| Compound | Case | Theory | Remark | Result |
|---|---|---|---|---|
| NMe3 adsorbed on Mo(110), with half a layer of O in threefold hollows (2×1) | molecular adsorption, coverage 0.89 nm⁻² | r2SCAN+rVV10 | not checked against measurements | E$_{ads}$ (negative for stable adsorption) -1.07 eV |
| iPrOH adsorbed on amorphous Al2O3 with 7.2 OH per nm² | molecular adsorption, coverage 0.90 nm⁻² | RPBE-D3//r2SCAN+rVV10 | not checked against measurements; one small patch, and a learned potential made the glass; the surface is metastable, as it has a lower form | E$_{ads}$ (negative for stable adsorption) -1.08 eV |
| Hf(OMe)4 adsorbed on TiN(111), with a full layer of NH in the places of the next N | molecular adsorption, coverage 1.08 nm⁻² | vdW-DF2 | not checked against measurements; an idealized termination; counts from the monomer, though the vapour can be largely dimers | E$_{ads}$ (negative for stable adsorption) -0.35 eV |
| acetic acid adsorbed on aminated monoclinic HfO2(001), with 3.8 bridging NH2 and 3.8 bridging OH per nm² | molecular adsorption, coverage 0.95 nm⁻² | RPBE-D3//r2SCAN+rVV10 | not checked against measurements; the surface is metastable, as it has a lower form; at best metastable, as a reacted form is lower in r2SCAN+rVV10; a bond of the surface opens | E$_{ads}$ (negative for stable adsorption) -0.61 eV |
| HNMe2 adsorbed on bare Si(100), with buckled dimers (p(2×2)) | molecular adsorption, coverage 0.85 nm⁻² | r2SCAN+rVV10 | this method missed its lab check | E$_{ads}$ (negative for stable adsorption) -2.02 eV |
| AlCl3 adsorbed on bare rutile SnO2(110) | coverage 0.78 per nm², intact | HSE06-D3//r2SCAN+rVV10 | not checked against measurements; partly dissociated, with a bond stretched by over 18%; depends on the slab's thickness; counts from the monomer, though the vapour can be largely dimers | E$_{ads}$ (negative for stable adsorption) -3.59 eV |
| TMA on the clean Nb(110) surface | molecular adsorption, coverage 0.81 nm⁻² | vdW-DF2 | the same calculation in r2SCAN+rVV10 missed its lab check; counts from the monomer, though the vapour can be largely dimers; at best metastable, as a reacted form is lower in r2SCAN+rVV10 | E$_{ads}$ (negative for stable adsorption) -0.81 eV |
| BuSH adsorbed on Ru(0001), with a quarter layer of O in hcp hollows (2×2) | molecular adsorption, coverage 0.99 nm⁻² | vdW-DF2 | not checked against measurements | E$_{ads}$ (negative for stable adsorption) -1.24 eV |
| NH$_3$ on the dehydroxylated, siloxane-bridged α-quartz SiO$_2$(0001) surface | molecular adsorption, coverage 0.70 nm⁻² | r2SCAN+rVV10 | not checked against measurements | E$_{ads}$ (negative for stable adsorption) -0.20 eV |
| H$_2$O on mixed F/NH-terminated β-Si$_3$N$_4$(0001), 6.0 F and 6.0 NH per nm² | molecular adsorption, coverage 0.67 nm⁻² | rev-vdW-DF2//r2SCAN+rVV10 | not checked against measurements | E$_{ads}$ (negative for stable adsorption) -0.38 eV |
| AlMe3 adsorbed on bare wurtzite ZnO(10-10) | molecular adsorption, coverage 0.75 nm⁻² | HSE06-D3//r2SCAN+rVV10 | not checked against measurements; counts from the monomer, though the vapour can be largely dimers; at best metastable, as a reacted form is lower in r2SCAN+rVV10 | E$_{ads}$ (negative for stable adsorption) -2.57 eV |
| SiH2Cl2 adsorbed on a free monolayer of WS2 | coverage 0.72 per nm², intact | RPBE-D3//r2SCAN+rVV10 | not checked against measurements | E$_{ads}$ (negative for stable adsorption) -0.38 eV |
| CF$_2$ on clean monoclinic ZrO$_2$($\bar{1}$11) | molecular adsorption, coverage 0.75 nm⁻² | RPA@PBEsol//r2SCAN+rVV10 | not checked against measurements; partly dissociated, with a bond stretched by over 18%; at best metastable, as a reacted form is lower in r2SCAN+rVV10; a bond of the surface opens | E$_{ads}$ (negative for stable adsorption) -1.73 eV |
| MoOBr3 adsorbed on Mo/Si-terminated tetragonal MoSi2(110) | - | optB88-vdW//rev-vdW-DF2 | the same calculation in rev-vdW-DF2 missed its lab check | adsorption energy (negative values indicate binding) -4.89 eV; formation energy taking Mo(s), HBr(g), H$_2$O(g) and H$_2$(g) as the reference states -5.92 eV |
| Rh(111) with adsorbed HBr and no other surface species or termination layer | molecular adsorption, coverage 1.01 nm⁻² | RPBE | the same calculation in r2SCAN+rVV10 missed its lab check; at best metastable, as a reacted form is lower in r2SCAN+rVV10 | E$_{ads}$ (negative for stable adsorption) 0.02 eV |
| TiCl$_4$ adsorbed on 4H-SiC(0001) with monolayer H termination of the top Si atoms | molecular adsorption, coverage 1.02 nm⁻² | RPBE-D3//r2SCAN+rVV10 | not checked against measurements | E$_{ads}$ (negative for stable adsorption) -0.35 eV |
| SiCl2 adsorbed on Si-terminated CoSi2(111) precovered with 10.8 O per nm² | 1.12 nm² cell | r2SCAN+rVV10//rev-vdW-DF2 | the same calculation in rev-vdW-DF2 missed its lab check on clean surfaces; the surface itself rearranges; the layer rearranges into a lower form than its reference; an adsorbed state may be short-lived; the layer has a lower arrangement that the search missed; may include a further rebuilding of the surface | adsorption energy (negative values indicate binding) -1.89 eV; adsorption energy relative to that on the clean surface (positive = destabilized) 0.85 eV |
| Cu(111) with adsorbed NO$_2$ and no other surface species or termination layer | molecular adsorption, coverage 1.14 nm⁻² | r2SCAN+rVV10 | this method missed its lab check | E$_{ads}$ (negative for stable adsorption) -1.79 eV |
| Ru(EtCp)2 adsorbed on bare cubic TaN(100), distorted | molecular adsorption, coverage 0.65 nm⁻² | rev-vdW-DF2 | the same calculation in r2SCAN+rVV10 missed its lab check; the thin slab distorts; the surface is metastable, as it has a lower form | E$_{ads}$ (negative for stable adsorption) -0.90 eV |
| ZnMe2 adsorbed on bare β-Ga2O3(010) | molecular adsorption, coverage 0.73 nm⁻² | RPBE-D3//r2SCAN+rVV10 | not checked against measurements; the surface is metastable, as it has a lower form; at best metastable, as a reacted form is lower in r2SCAN+rVV10 | E$_{ads}$ (negative for stable adsorption) -1.28 eV |
| atomic H adsorbed on hydroxylated tetragonal SrTiO3(001), SrO-ended, with 3.3 OH that bridge two Sr and 3.3 lattice OH per nm² | 0.83/nm² coverage | RPBE-D3//r2SCAN+rVV10 | not checked against measurements; a self-trapped state could be lower; the gap nearly closes, so it's sensitive to the cell and method; the real surface's reconstruction is left out; the surface is metastable, as it has a lower form | E$_{ads}$ (negative for stable adsorption) -2.55 eV; energy of adsorption from half an isolated H$_2$ molecule -0.26 eV |
| InMe3 adsorbed on bare Al(111) | molecular adsorption, coverage 0.91 nm⁻² | rev-vdW-DF2 | the same calculation in r2SCAN+rVV10 missed its lab check; at best metastable, as a reacted form is lower in r2SCAN+rVV10 | E$_{ads}$ (negative for stable adsorption) -0.73 eV |
| TiCl$_4$-adsorbed hydroxylated bixbyite In$_2$O$_3$ (111) surface, 3.4 bridging OH groups/nm² | molecular adsorption, coverage 0.56 nm⁻² | HSE06-D3//r2SCAN+rVV10 | not checked against measurements; a bond of the surface opens | E$_{ads}$ (negative for stable adsorption) -3.07 eV |
| HF on AlN(10$\bar{1}$0) capped by one F per surface Al and one H per surface N | molecular adsorption, coverage 1.08 nm⁻² | ωB97M-V//r2SCAN+rVV10 | not checked against measurements | E$_{ads}$ (negative for stable adsorption) -0.50 eV |
| NH on H-terminated Si$_{0.5}$Ge$_{0.5}$(100)-(2×1), with one H per dimer atom | molecular adsorption, coverage 0.82 nm⁻² | HSE06-D3//r2SCAN+rVV10 | not checked against measurements; one random arrangement of the alloy; at best metastable, as a reacted form is lower in r2SCAN+rVV10; a bond of the surface opens | E$_{ads}$ (negative for stable adsorption) -2.70 eV |
| MoCl$_5$ adspecies on the Si termination of Mo$_3$Si(110) | - | optB88-vdW//rev-vdW-DF2 | the same calculation in rev-vdW-DF2 missed its lab check | adsorption energy (negative values indicate binding) -3.64 eV; ΔE$_f$ (vs. Mo(s), HCl(g), H$_2$(g)) -4.66 eV |
| WCl$_5$ adsorbed on freestanding graphene | molecular adsorption, coverage 0.77 nm⁻² | RPBE-D3//r2SCAN+rVV10 | not checked against measurements | E$_{ads}$ (negative for stable adsorption) -0.53 eV |
| SiClF$_3$ adsorbed on C49 TiSi$_2$(021) with Si termination (a < c < b setting) | - | RPBE//rev-vdW-DF2 | the same calculation in rev-vdW-DF2 missed its lab check | adsorption energy (negative values indicate binding) 0.10 eV; ΔE$_{form}$ (ref. HF(g), SiH$_4$(g), HCl(g), H$_2$(g)) -4.06 eV |
| O$_2$ adsorbate on a clean In$_{0.5}$Ga$_{0.5}$As(110) substrate | molecular adsorption, coverage 0.69 nm⁻² | rev-vdW-DF2//r2SCAN+rVV10 | the same calculation in r2SCAN+rVV10 missed its lab check; the alloy is an ordered stand-in; a bond of the surface opens | E$_{ads}$ (negative for stable adsorption) -1.24 eV |
| W(110) with adsorbed SiH$_2$I$_2$ and no other surface species or termination layer | molecular adsorption, coverage 0.88 nm⁻² | r2SCAN+rVV10 | this method missed its lab check; at best metastable, as a reacted form is lower in r2SCAN+rVV10 | E$_{ads}$ (negative for stable adsorption) -3.78 eV |
| Al(CH$_3$)$_3$ on the Al/Sc-terminated Al$_3$Sc(111) surface at an initial Sc adatom coverage of 10.3 nm⁻² | A = 1.16 nm² | RPBE//rev-vdW-DF2 | the same calculation in rev-vdW-DF2 missed its lab check on clean surfaces; the surface itself rearranges; the program warned about an electronic state | adsorption energy (negative values indicate binding) -1.83 eV; adsorption energy relative to that on the clean surface (positive = destabilized) -1.63 eV |
| AsH3 adsorbed on Ge(100)-(2×1), with one H on each dimer atom | coverage 0.78 per nm², intact | RPBE-D3//r2SCAN+rVV10 | not checked against measurements | E$_{ads}$ (negative for stable adsorption) -0.22 eV |